Crystal  Case  Method  Remark  Result
a-Ga-Zn-O (cation ratio Ga:Zn = 1:2)  O atom (bonded to 1 Ga and 2 Zn; 2.99 Å from the defect) at an O vacancy (charge +2; the missing O was bonded to 1 Ga and 2 Zn; nearest metals Zn at 2.4 Å, Ga at 2.4 Å, Zn at 3.0 Å, Zn at 3.2 Å and Zn at 3.5 Å)  r²SCAN  such values missed their lab check; a learned potential made the glass  ¹⁷O C_Q 5.78 MHz; EFG asymmetry parameter η 0.25
amorphous In-Ga-Zn-O (In:Ga:Zn = 5:1:6)  O atom (bonded to 4 Zn; 2.39 Å from the defect) at an O vacancy with one H 3.3 Å away (charge -1; as H on metal; the missing O was bonded to 2 In and 2 Zn; the metals nearest to the vacant site are In at 1.6 Å, Zn at 1.8 Å, Zn at 2.0 Å, Zn at 2.3 Å and Zn at 3.6 Å)  r²SCAN  such values missed their lab check; a learned potential made the glass; it may ionize in a larger cell; metals trap two of the electrons, and in HSE06 such forms are almost never as stable as charge +1  ¹⁷O C_Q 1.49 MHz; EFG asymmetry parameter η 0.50
a-In-Zn-O (cation ratio In:Zn = 2:1)  O atom (bonded to 3 In and 1 Zn; 3.25 Å from the defect) at an O vacancy holding one H (charge -1; as H on metal; the missing O was bonded to 2 In and 2 Zn; nearest metals Zn at 2.1 Å, Zn at 2.2 Å, In at 2.5 Å, In at 2.5 Å and In at 3.2 Å)  LAK on r²SCAN geometries  such values missed their lab check; a learned potential made the glass; the structure isn't a minimum in HSE06; it may ionize in a larger cell; metals trap two of the electrons, and in HSE06 such forms are almost never as stable as charge +1; includes a lasting rearrangement of the glass  ¹⁷O C_Q 1.82 MHz
a-In-Ga-O (cation ratio In:Ga = 2:1)  O atom (bonded to 2 In and 1 Ga; 3.14 Å from the defect) at an O vacancy (charge +2; the missing O was bonded to 3 In; nearest metals In at 2.2 Å, In at 2.3 Å, In at 2.5 Å, In at 3.4 Å and In at 3.4 Å)  r²SCAN  such values missed their lab check; a learned potential made the glass  ¹⁷O C_Q 5.75 MHz; EFG asymmetry parameter η 0.74
amorphous In-Ga-Zn oxide (In:Ga:Zn = 1:4:1)  O atom (bonded to 1 In and 2 Ga; 2.96 Å from the defect) at interstitial H (charge -1; as a hydroxyl; nearest metals Ga at 2.5 Å, In at 2.7 Å, In at 2.8 Å, In at 3.2 Å and Ga at 3.2 Å)  r²SCAN  such values missed their lab check; a learned potential made the glass; metals trap two of the electrons, and in HSE06 such forms are almost never as stable as charge +1  ¹⁷O C_Q 5.49 MHz; EFG asymmetry parameter η 0.05
amorphous In-Ga-Zn oxide (In:Ga:Zn = 2:1:3)  O atom (bonded to 1 Ga and 2 Zn at 1.78 to 1.97 Å), defect-free, quenched sample 7  LAK on r²SCAN geometries  such values missed their lab check; a learned potential made the glass  ¹⁷O C_Q 4.93 MHz
a-In-Ga-O (cation ratio In:Ga = 1:1)  O atom (bonded to 2 In and 1 Ga; 2.46 Å from the defect) at an O vacancy with one H 3.3 Å away (charge -1; as H on metal; the missing O was bonded to 1 In and 2 Ga; the metals nearest to the vacant site are In at 1.5 Å, Ga at 1.7 Å, Ga at 2.7 Å, Ga at 3.5 Å and In at 3.7 Å)  r²SCAN  such values missed their lab check; a learned potential made the glass; metals trap two of the electrons, and in HSE06 such forms are almost never as stable as charge +1  ¹⁷O C_Q 4.50 MHz; EFG asymmetry parameter η 0.67
amorphous Ga-Zn oxide (Ga:Zn = 1:1)  O atom (bonded to 1 Ga and 3 Zn at 1.84 to 2.26 Å), defect-free, quenched sample 8  r²SCAN with semicore states  such values missed their lab check; a learned potential made the glass  ¹⁷O C_Q 3.16 MHz